DFT results

- near-interface Sb_Si in the SiO<sub>2</sub>/Si<sub>3</sub>N<sub>4</sub> system, 1.3 Å into the amorphous SiO2 from interface 2, at a site bonded to 1 N + 3 O: HSE (remark: one site in one model; shallow levels aren't counted) stable charge with the Fermi level at the VBM of amorphous Si3N4 1 e, stable charge with the Fermi level at the CBM of amorphous Si3N4 -1 e